DFT results

[r²SCAN] Ag2CdSiS2Se2 (space group C2), -0.8% biaxial strain in the (001) plane: volume = 24 Å3/atom
[HSE06] ZnSb2O6 (space group C2/m): shortest Zn–neighbor distance in the first coordination shell = 2.051 Å, maximum first-shell bond length around zinc = 2.051 Å
[r²SCAN] Pt5NiGe3 (platinum nickel germanide) (space group Amm2), at 6 GPa: unit-cell parameter a = 3.531 Å, lattice parameter b = 11.41 Å, length of lattice vector c = 6.479 Å, calculated density = 15.92 g/cm^3, avg. NN distance rNN = 2.437 Å, shortest Ge–neighbor distance in the first coordination shell = 2.363 Å
[AM05] Nb3Os (space group P4/mmm): density of electronic states g(E) within roughly 0.2 eV on either side of the Fermi level = 0.490 states/eV per atom, mean magnitude of the group velocity on the Fermi surface = 6.027 10⁵ m/s